Simulation summary

| compound | symmetry | system | functional | remark | result |
|---|---|---|---|---|---|
| β-Si₃N₄(0001) surface with OH and NH densities of 6.0 and 6.0 nm⁻², respectively | - | reaction O-H* + Ru(acac)2(CO)2 → O-Ru(acac)(CO)2* + Hacac (Ru(acac)2(CO)2 = bis(acetylacetonato)dicarbonylruthenium), 1.50 nm² of surface per supercell | HSE06-D3(BJ)//r2SCAN+rVV10 | r2SCAN+rVV10 missed its lab check on barriers; the saddle may be that of another motion; the slab has a lower form | ΔE‡ (from the adsorbed state) 1.07 eV; ETS − E(separated reactants) 0.13 eV |
| silicon | - | Sb_Si–V_Si complex, charge 0, spin 1/2, about Cs symmetry, nucleus: Si with 4 Si at 2.36 Å, 5.92 Å from the atom with the most spin | r2SCAN on HSE06 geometries | the ground state is unsure | spin density integrated over the atom's Voronoi cell 0.016 electrons |
| neutral H atom interacting with a neutral Te atom in vacuum | - | lowest state found, head-on (180° c.m. scattering), c.m. energies | scalar-relativistic MP2 | not checked against measurements | r_min at 1000 eV 0.2062 Å; r_min at 3000 eV 0.1101 Å |
| fragmentation Ta(NH)I₄(a) → TaI₄(a) + NH(a) on (101̄1)-oriented ε-TaN with nitrogen termination | - | - | RPBE//rev-vdW-DF2 | - | energy barrier for the surface reaction from the adsorbed initial state 1.05 eV |
| glassy InGaZnO₄ | - | O atom (neighbours Ga at 1.82 Å (which has 4 O), Zn at 1.95 Å (4 O), In at 2.12 Å (6 O); 3.06 Å from the defect) at an O vacancy holding one H (charge -1; as H on metal; the missing O was bonded to 1 In and 3 Ga; nearest metals Ga at 2.0 Å, Ga at 2.2 Å, Ga at 2.5 Å, In at 2.5 Å and In at 2.9 Å) | LAK ΔSCF on r2SCAN geometries | not checked against measurements; a learned potential made the glass; metals trap two of the electrons, and in HSE06 such forms are almost never as stable as charge +1; without the cell's charged background, about 0.2 eV higher per unit of positive charge | ΔEB(O 1s) with respect to the pristine-film O average -0.31 eV |
| a stack of MoS2, MoS2 and WS2 (bottom to top) in AbA CaC BcB stacking | - | sites lettered from the bottom, anions in capitals, strained to a common lattice | rev-vdW-DF2 with spin-orbit coupling | not checked against measurements | VBM at Γ relative to the vacuum level above -5.462 eV; VBM weight on layer 1 from the bottom 23 %; VBM weight on layer 2 from the bottom 56 %; VBM weight on layer 3 from the bottom 22 %; E_CBM(0.53 Γ→K) − E_vac (top side) -4.397 eV; contribution of layer 1 from the bottom to the conduction band minimum 24 % |
| Mo₃Al | #223 | unsupported (111) film with a thickness of 0.46 nm, made, 7 atomic layers, Al-terminated on both sides, T = 300 K, transport along [101̄] | PBEsol on rescaled r2SCAN geometries | not checked against measurements | ballistic conductance per unit width at E − EF = -0.2 eV 1.16 G₀/nm; ballistic conductance per unit width at E − EF = -0.1 eV 1.98 G₀/nm; ballistic conductance per unit width at E − EF = +0.1 eV 2.47 G₀/nm; ballistic conductance per unit width at E − EF = +0.2 eV 2.55 G₀/nm |
| an isolated pair of neutral C and Mn atoms | - | lowest electronic state found, head-on collision, by centre-of-mass energy | scalar-relativistic Hartree-Fock | not checked against measurements | r_min at 10 eV 1.151 Å; r_min at 30 eV 0.921 Å; r_min at 100 eV 0.707 Å; r_min at 300 eV 0.524 Å; r_min at 1000 eV 0.3334 Å; r_min at 3000 eV 0.2057 Å |
| Al₂O₃ with an amorphous structure | - | reaction Al-O + H2S → Al-SH + H-O of one molecule with one Al-O bond, adsorbate-free starting structure, one typical 1.82 Å bond, first shell of the target Al: 5 O, of the leaving O: 3 Al at 118° and 132° to the bond | r2SCAN+rVV10 | a learned potential made the glass | Bader charge on the attacked Al atom 2.51 e; Bader charge on the leaving O atom -1.66 e |
| bare TiN(100) versus amorphous SiO2 with 4.1 OH per nm² | - | initial uptake of (2,4-dimethylpentadienyl)(ethylcyclopentadienyl)ruthenium after the inhibitor 3-hexyne (100 Pa; a full layer wherever it stays), precursor at 10 Pa | transition-state theory on optB88-vdW//r2SCAN+rVV10 (no better than guessing on published processes) | r2SCAN+rVV10 missed its lab check on sticking probabilities; first steps on ideal surfaces, not a film's selectivity; one patch of a glass that a learned potential made; the slab has a lower form; this approach missed its lab check on selectivity; uptake on SiO2 is rough; uptake on TiN(100) is rough | log₁₀(r(TiN(100))/r(SiO₂)), T = 250 °C -40.8; log₁₀(r(TiN(100))/r(SiO₂)), T = 350 °C -35.3 |
| layered hexagonal phase of AlN with a lutetium cation fraction of 33.3%, constrained to stay flat | - | lattice-matched in plane to wurtzite (0001), biaxially strained by -1%, one SQS supercell (Al₃₂Lu₁₆N₄₈) | r2SCAN+rVV10 | - | volume per cation site 22.22 Å^3; lattice constant ratio (c/a) 1.456; mean biaxial stress (tension positive) -28.3 GPa |
| monoclinic gallium oxide | - | Al_Ga–Oᵢ complex, charge +1, spin 1/2, on the Ga site with 6 O at a mean 2.00 Å, about C1 symmetry, nucleus: Ga with 6 O at 1.91 to 2.09 Å, 2.91 Å from the atom with the most spin | PBEsol on HSE06 geometries | - | ⁶⁹Ga quadrupole coupling constant -12.7 MHz; spin density integrated over the atom's Voronoi cell -0.002 electrons |